Calculated properties

At the r2SCAN+U level, Cu2FeAsO6 in P1 shows a hole effective mass along a direction 17° from [1−11] of 2.6 m₀, a hole effective mass along a direction 17° from [110] of 8.6 m₀ and a hole effective mass along a direction 7° from [1−1−1] of 28 m₀.

At the r2SCAN+rVV10 level, NiAu2(CN)8·8H2O in P-1 shows a hole effective mass along [100] of 48 m₀.

At the r2SCAN+rVV10 level, ordered SnSe0.5S1.5 in P-1 shows a hole eff. mass (19° from a) of 1.3 m₀, a hole effective mass along a direction 13° from [1−10] of 1.8 m₀ and a hole effective mass at 4 degrees from the direction perpendicular to the ab plane of 1.9 m₀.

At the r2SCAN+rVV10 level, C16H10O10Zn2 in P-1 shows a hole eff. mass (2° from a) of 1.6 m₀ and a hole effective mass mh* at 3° from [010] of 14 m₀.

According to r2SCAN+rVV10, HgZnTe2 in Pmc21 has a hole effective mass along [100] of 0.24 m₀, a hole effective mass along the b axis of 0.86 m₀ and a hole effective mass along c of 1.1 m₀.

At the r2SCAN+U+rVV10 level, FrFeI3 in C2/c shows a hole effective mass along the b axis of 1.2 m₀, an effective hole mass along a direction tilted 8° from the normal to the b–c plane of 2.1 m₀ and a hole eff. mass (8° from c) of 3.9 m₀.

At the r²SCAN level, LaIrF7 in P21/c shows a hole effective mass along the b axis of 9.8 m₀ and a hole effective mass at 13 degrees from the direction perpendicular to the ab plane of 49 m₀.

According to r2SCAN+rVV10, C2H5N3OS in P21/c has a hole eff. mass (4° from a) of 5.5 m₀, a hole effective mass along the b axis of 12 m₀ and a hole effective mass at 4 degrees from the direction perpendicular to the ab plane of 21 m₀.

According to r²SCAN, Al2GeSe in I-42d has an effective mass of holes in the a–b plane of 0.49 m₀ and a hole effective mass along c of 0.76 m₀.

According to r2SCAN+rVV10, Fr2LiAlAs2 in Ibam has a hole effective mass along [100] of 1.1 m₀ and a hole effective mass along c of 2.4 m₀.

At the r2SCAN+rVV10 level, C12H12BN8Tl in P-1 shows a hole effective mass along a direction 5° from [1−10] of 8.8 m₀, a hole effective mass along a direction 19° from [11−1] of 26 m₀ and a hole effective mass along a direction 20° from [111] of 32 m₀.

At the r²SCAN level, SiO2 in P6322 shows an effective mass of holes in the a–b plane of 5.0 m₀ and a hole effective mass along c of 1.4 m₀.

At the r²SCAN level, Cu2In2O5 in Pna21 shows a hole effective mass along [100] of 2.9 m₀, a hole effective mass along the b axis of 13 m₀ and a hole effective mass along c of 38 m₀.

At the r2SCAN+rVV10 level, CsLaTe2 in R-3m shows an effective mass of holes in the a–b plane of 0.60 m₀ and a hole effective mass along c of 3.0 m₀.

According to r2SCAN+rVV10, Ba2MnZrTe5 in Cmc21 has a hole effective mass along c of 0.88 m₀, a hole effective mass along the b axis of 1.1 m₀ and a hole effective mass along [100] of 2.0 m₀.

At the r2SCAN+U level, Mn2CrV3(PO4)6 in P1 shows a hole eff. mass (9° from c) of 28 m₀.